HSE06 predicts that the Pt-Cu compound Pt3Cu2 (space group R-3m, no. 166) (at p = 8 GPa) (remark: without LO-TO splitting) has a top optical phonon of 252 cm⁻¹. PBEsol gives Cs2KZrOH5 (space group I4mm, no. 107) ([100] axis strained uniaxially by +1%) (remark: without LO-TO splitting) a top optical phonon of 1436 cm⁻¹. r2SCAN predicts that SrCoO6Cl (space group P312) (remark: without LO-TO splitting) has a top optical phonon of 754 cm⁻¹. PET-OMat-S (machine-learned potential) gives HgCd3O4 (mercury cadmium oxide) (space group Pmmm, no. 47) (remark: without LO-TO splitting) a top optical phonon of 365 cm⁻¹. optPBE-vdW gives In4PAsSb2 (space group Pmm2, no. 25) (+1% equibiaxial strain in (001), other strain components zero) (remark: without LO-TO splitting) a top optical phonon of 257 cm⁻¹. r2SCAN gives V6Mo3MnCr2 (space group Cmmm) (+2.4% uniaxial strain along [010]) (remark: without LO-TO splitting) a top optical phonon of 338 cm⁻¹. PBEsol gives Na5BiF8 (space group C2/m) (remark: doubtful: it relaxed to a cell whose proportions differ from the given one's by over 8%; without LO-TO splitting) a top optical phonon of 429 cm⁻¹. r2SCAN predicts that Pb4SSe2Te (space group P2/m, no. 10) (biaxial ε∥ = +1.6%, (001) plane) (remark: without LO-TO splitting) has a top optical phonon of 160 cm⁻¹. HSE06 predicts that AuAgCl6 (gold silver chloride) (space group R-3, no. 148) (biaxial ε∥ = -1%, (0001) plane) (remark: without LO-TO splitting) has a top optical phonon of 330 cm⁻¹. PET-OMat-S (machine-learned potential) predicts that Cs2MgPbTe4 (cesium magnesium lead telluride) (space group I-42m, no. 121) (remark: without LO-TO splitting) has a top optical phonon of 226 cm⁻¹. HSE06 predicts that LaTi2AlC (lanthanum titanium aluminum carbide) (space group P4/mmm, no. 123) (remark: doubtful: the cells may be in different spin or electronic states, so their differences needn't come from the stated change; without LO-TO splitting) has a top optical phonon of 580 cm⁻¹. HSE06 predicts that half-Heusler TiPdSn (remark: without LO-TO splitting) has a top optical phonon of 223 cm⁻¹. rVV10 gives Ba3Sb2S4Te2 (space group R-3m, no. 166) (remark: without LO-TO splitting) a top optical phonon of 247 cm⁻¹. r2SCAN predicts that Ti2BTe (space group R-3m, no. 166) (using the Hf2BTe cell parameters) (remark: without LO-TO splitting) has a top optical phonon of 453 cm⁻¹. HSE06 gives the Mg-Hf-Ni compound MgHfNi2 (space group Fm-3m, no. 225) (remark: without LO-TO splitting) a top optical phonon of 296 cm⁻¹. PBEsol predicts that Y3Ga5O4 (yttrium gallium oxide) (space group C2, no. 5) (remark: without LO-TO splitting) has a top optical phonon of 631 cm⁻¹. vdW-DF-cx gives InCu2PSe4 (space group I-42m, no. 121) (remark: without LO-TO splitting) a top optical phonon of 230 cm⁻¹. PBEsol predicts that Cd2BN2Cl (space group C2/c) (remark: without LO-TO splitting) has a top optical phonon of 1691 cm⁻¹. PBEsol gives RbK5P2 (space group P3m1) (+1.5% biaxial strain in the (0001) plane) (remark: without LO-TO splitting) a top optical phonon of 172 cm⁻¹. PBEsol gives CdPb3S3Se (space group R3m, no. 160) (remark: without LO-TO splitting) a top optical phonon of 274 cm⁻¹. MACE-MPA-0 (machine-learned potential) predicts that MgCr2SnO6 (magnesium chromium tin oxide) (space group R3, no. 146) (remark: without LO-TO splitting) has a top optical phonon of 673 cm⁻¹. r2SCAN predicts that the Mo-Pt compound MoPt3 (space group I4/mmm, no. 139) (remark: without LO-TO splitting) has a top optical phonon of 181 cm⁻¹. PBEsol predicts that LuCuSnS3 (lutetium copper tin sulfide) (space group P21/m, no. 11) (remark: without LO-TO splitting) has a top optical phonon of 305 cm⁻¹. PET-OMat-S (machine-learned potential) gives the Ca-Cu-Ag compound Ca10CuAg (space group I4/mmm, no. 139) (biaxial ε∥ = +1.2%, (110) plane) (remark: without LO-TO splitting) a top optical phonon of 173 cm⁻¹.